Simulation summary

Task: estimate the r2SCAN+rVV10 result for glaserite-type K3Na(SeO4)2.
Answer: G 23 GPa and E-modulus 58 GPa

Task: estimate the DFT-r2SCAN result for Ag3O in P-31m, #162.
Answer: G 31 GPa and E-modulus 86 GPa

Task: estimate the DFT-r2SCAN result for α-Ga4GeO8.
Answer: G 82 GPa and E-modulus 214 GPa

Q: What does DFT-r2SCAN give for SrAu2Zn3 in P6/mmm, #191?
A: The G is 29 GPa and the E-modulus is 79 GPa.

Q: What does DFT-r2SCAN give for Mg2Ir5SiB2 in P4/mbm, #127?
A: The G is 126 GPa and the E-modulus is 326 GPa.

Q: What does DFT-r2SCAN give for CuInW2O8 in C2/c?
A: The G is 53 GPa and the E-modulus is 140 GPa.

Task: estimate the DFT-r2SCAN result for BaAg2In5 in Immm, #71.
Answer: G 24 GPa and E-modulus 61 GPa

Q: What does DFT-r2SCAN give for GdIr2Si2 in P4/nmm?
A: The G is 74 GPa and the E-modulus is 196 GPa.

Q: What does DFT-r2SCAN give for TlPbBi in Imm2, #44?
A: The G is 10 GPa and the E-modulus is 27 GPa.

Task: estimate the DFT-r2SCAN result for Cd3Te2S in Cc, #9.
Answer: G 15 GPa and E-modulus 41 GPa

Task: estimate the DFT-r2SCAN result for HgNi2S3 in P-3m1, #164.
Answer: G 28 GPa and E-modulus 73 GPa

Task: estimate the DFT-r2SCAN result for FeN in F-43m, #216.
Answer: G 61 GPa and E-modulus 163 GPa

Q: What does r2SCAN+rVV10 give for Ag2GeTe3 in Imm2?
A: The G is 13 GPa and the E-modulus is 35 GPa.

Task: estimate the DFT-r2SCAN result for ZrCuGeAs in P4/nmm, #129.
Answer: G 77 GPa and E-modulus 191 GPa

Task: estimate the DFT-r2SCAN result for Ti3Ge2 in P4/mbm.
Answer: G 92 GPa and E-modulus 225 GPa

Task: estimate the DFT-r2SCAN result for Mg3Se2S in Cc, #9.
Answer: G 19 GPa and E-modulus 50 GPa

Q: What does DFT-r2SCAN give for Zr3SiO8 in I-42m, #121?
A: The G is 40 GPa and the E-modulus is 114 GPa.

Q: What does DFT-r2SCAN give for Cd5SeS4 in I-4?
A: The G is 17 GPa and the E-modulus is 46 GPa.

Q: What does DFT-r2SCAN give for Zr2MoPd in P4/mmm, #123?
A: The G is 46 GPa and the E-modulus is 125 GPa.

Task: estimate the DFT-r2SCAN result for Li3Au3Sn2 in R3m, #160.
Answer: G 15 GPa and E-modulus 42 GPa

Q: What does DFT-r2SCAN give for Ca2Au2Pb in P4/mbm, #127?
A: The G is 22 GPa and the E-modulus is 59 GPa.

Q: What does DFT-r2SCAN give for Cd2ZnS3 in Imm2, #44?
A: The G is 22 GPa and the E-modulus is 59 GPa.

Q: What does r2SCAN+rVV10 give for Ga2GeSe in I-42d, #122?
A: The G is 36 GPa and the E-modulus is 90 GPa.

Task: estimate the DFT-r2SCAN result for Fe5Ni6Ge in P4/mmm, #123.
Answer: G 74 GPa and E-modulus 197 GPa

Q: What does r2SCAN+rVV10 give for SrGeSe2 in Pmc21, #26?
A: The G is 27 GPa and the E-modulus is 68 GPa.

Task: estimate the DFT-r2SCAN result for La8Ge5S in I-4, #82.
Answer: G 26 GPa and E-modulus 67 GPa

Task: estimate the DFT-r2SCAN result for Co5Rh4 in I4/mmm, #139.
Answer: G 100 GPa and E-modulus 260 GPa

Task: estimate the DFT-r2SCAN result for Bi4Ta2O11 in P-1, #2.
Answer: G 48 GPa and E-modulus 122 GPa

Task: estimate the DFT-r2SCAN result for Zr6C5 in C2/m.
Answer: G 147 GPa and E-modulus 352 GPa

Task: estimate the DFT-r2SCAN result for Tl2ZrO3 in P21/m, #11.
Answer: G 9 GPa and E-modulus 23 GPa

Q: What does DFT-r2SCAN give for FeCo2Ge3 in Cmmm, #65?
A: The G is 71 GPa and the E-modulus is 181 GPa.

Task: estimate the DFT-r2SCAN result for Mn4FeCo3 in Immm.
Answer: G 94 GPa and E-modulus 232 GPa